DFT results

| crystal | space group | system | theory | result |
|---|---|---|---|---|
| ZrIr2 | Fd-3m | (110) surface, ending in ZrIr over Ir | r2SCAN | WF 3.63 eV |
| Zn4V2O9 | P21 | O_i | r2SCAN with HSE06 band edges | unpaired-spin count for q = +1 1; unpaired-spin count for q = 0 0.00; unpaired-spin count for q = -1 1; unpaired-spin count for q = -2 0.00 |